Calculated properties

Task: estimate the PBEsol result for Ga3ScO6 (gallium scandium oxide) in R3, rhombohedral.
Answer: directionally averaged hole effective mass (harmonic mean) 1.874 m_0

Q: What does PBEsol give for SrCa2Zr2Nb2O12 in R-3m?
A: The directionally averaged hole effective mass (harmonic mean) is 1.351 m_0.

Task: estimate the PBEsol result for Ba3SrTa2O9 (barium strontium tantalum oxide) in P-3m1, trigonal (remark: doubtful).
Answer: directionally averaged hole effective mass (harmonic mean) 1.475 m_0

Q: What does PBE give for BiNbTe5 (bismuth niobium telluride) in Pm, monoclinic (remark: doubtful)?
A: The directionally averaged hole effective mass (harmonic mean) is 0.436 m_0.

Q: What does AM05 give for TiSiC2 in P63mc, hexagonal (remark: doubtful)?
A: The directionally averaged hole effective mass (harmonic mean) is 1.535 m_0.

Task: estimate the PBEsol result for GaSc3O6 (gallium scandium oxide) in R3, rhombohedral (ε_biax = -2% in the (0001) plane) (remark: doubtful).
Answer: directionally averaged hole effective mass (harmonic mean) 2.379 m_0

Q: What does PBE give for NaLiNb2O6 (sodium lithium niobium oxide) in R3, rhombohedral (+4.5% shear deformation between [0001] and [11-20]) (remark: doubtful)?
A: The directionally averaged hole effective mass (harmonic mean) is 2.485 m_0.

Q: What does r2SCAN+rVV10 give for ZnGa2GeO6 in I4/m, tetragonal?
A: The directionally averaged hole effective mass (harmonic mean) is 1.027 m_0.

Task: estimate the WC result for GaIn3O6 in R3 (on the lattice of ScIn3O6).
Answer: directionally averaged hole effective mass (harmonic mean) 1.642 m_0

Task: estimate the rev-vdW-DF2 result for MoWSe2Te2 in P-6m2, hexagonal.
Answer: directionally averaged hole effective mass (harmonic mean) 0.637 m_0

Task: estimate the GFN1-xTB (tight binding) result for 3R-MoSSe in R3m, rhombohedral (ε_biax = -1% in the (0001) plane) (remark: doubtful: it relaxed to a cell whose proportions differ from the given one's by over 8%).
Answer: directionally averaged hole effective mass (harmonic mean) 1.217 m_0, ΔE vs. the undeformed cell 2.033 meV per atom and average in-plane normal stress (+ tensile, − compressive) -1.754 GPa

Q: What does PBE give for Hf2ZrTiO8 (hafnium zirconium titanium oxide) in C222, orthorhombic (ε_biax = +0.5% in the (001) plane) (remark: doubtful)?
A: The directionally averaged hole effective mass (harmonic mean) is 3.072 m_0.

Q: What does PBE give for BaO2 (barium oxide) in Pnma, orthorhombic (at p = 1.5 GPa) (remark: doubtful)?
A: The directionally averaged hole effective mass (harmonic mean) is 2.479 m_0.

Task: estimate the PBEsol result for CdZnW2O8 (cadmium zinc tungsten oxide) in P2, monoclinic (+3% shear deformation between [001] and [010]) (remark: doubtful).
Answer: directionally averaged hole effective mass (harmonic mean) 1.077 m_0

Q: What does LDA give for B3 ZnO (ε_biax = +1.5% in the (111) plane)?
A: The directionally averaged hole effective mass (harmonic mean) is 0.384 m_0, the ΔE vs. the undeformed cell is 4.093 meV per atom and the average in-plane normal stress (+ tensile, − compressive) is 3.780 GPa.
Experiment gives unstrained ZnO (wurtzite, P63mc) a hole mass of 0.59 m_e.

Q: What does RPBE give for TaIrO4 (tantalum iridium oxide) in P21/c, monoclinic (remark: doubtful: the gap is so narrow that the bands may be inverted)?
A: The directionally averaged hole effective mass (harmonic mean) is 0.982 m_0.

Q: What does GLLB-SC give for Si2GeO6 in C222, orthorhombic (at p = 5 GPa) (remark: doubtful)?
A: The directionally averaged hole effective mass (harmonic mean) is 3.246 m_0.

Q: What does PBEsol give for NaCl-type NaH?
A: The directionally averaged hole effective mass (harmonic mean) is 1.393 m_0.

Q: What does PBE give for LiAgCl2 in R-3m (-3% uniaxial strain along [0001], other dimensions held)?
A: The directionally averaged hole effective mass (harmonic mean) is 1.045 m_0, the ΔE vs. the undeformed cell is 4.265 meV per atom and the axial stress under uniaxial loading (tensile positive) is -1.844 GPa.

Q: What does PBE give for MnCr2O4 (manganese chromium oxide) in I41md, tetragonal (remark: doubtful)?
A: The directionally averaged hole effective mass (harmonic mean) is 3.642 m_0.

Task: estimate the rVV10 result for GeSc4Te7 in P-3m1, trigonal.
Answer: directionally averaged hole effective mass (harmonic mean) 0.404 m_0, VRH shear modulus G 18.92 GPa, Hill-averaged Young's modulus 47.62 GPa, C11 71.67 GPa and C12 19.72 GPa

Q: What does MS2 give for Ga3AlAs4 (gallium aluminum arsenide) in Pmm2, orthorhombic?
A: The directionally averaged hole effective mass (harmonic mean) is 0.164 m_0.

Task: estimate the revTPSS result for SnSiO4 in P321, trigonal.
Answer: directionally averaged hole effective mass (harmonic mean) 1.504 m_0

Task: estimate the PBE result for SrZn2P2 in P-3m1 (+4.5% shear strain between [11-20] and [0001]).
Answer: directionally averaged hole effective mass (harmonic mean) 0.238 m_0

Task: estimate the PBE result for Na3H6VO7 in R3, rhombohedral (remark: doubtful).
Answer: directionally averaged hole effective mass (harmonic mean) 7.180 m_0

Task: estimate the r²SCAN result for Sr2HfTiO6 (strontium hafnium titanium oxide) in Pmm2, orthorhombic (remark: doubtful).
Answer: directionally averaged hole effective mass (harmonic mean) 1.278 m_0

Task: estimate the PBEsol result for Sc2InGaO6 in P1 (P1 order with 57% unlike pairs).
Answer: directionally averaged hole effective mass (harmonic mean) 2.562 m_0

Q: What does r²SCAN give for YSc3Al2N6 (yttrium scandium aluminum nitride) in C2, monoclinic ((001)-plane biaxial strain: +2%, cell clamped out of plane)?
A: The directionally averaged hole effective mass (harmonic mean) is 0.416 m_0, the ΔE vs. the undeformed cell is 14.20 meV per atom and the average in-plane normal stress (+ tensile, − compressive) is 9.880 GPa.

Q: What does r2SCAN+rVV10 give for W3MoO12 (tungsten molybdenum oxide) in P4, tetragonal ((001)-plane biaxial strain: -3%, cell clamped out of plane)?
A: The directionally averaged hole effective mass (harmonic mean) is 0.946 m_0, the ΔE vs. the undeformed cell is 20.15 meV per atom and the average in-plane normal stress (+ tensile, − compressive) is -9.124 GPa.

Task: estimate the GLLB-SC result for Zn4SSeTe2 in Pm, monoclinic.
Answer: directionally averaged hole effective mass (harmonic mean) 0.231 m_0

Q: What does PBEsol give for cubic HfO2 (at p = 9 GPa)?
A: The directionally averaged hole effective mass (harmonic mean) is 0.701 m_0.

Task: estimate the revPBE result for t-ZrO2 (ε_biax = -1.2% in the (110) plane) (remark: doubtful).
Answer: directionally averaged hole effective mass (harmonic mean) 1.630 m_0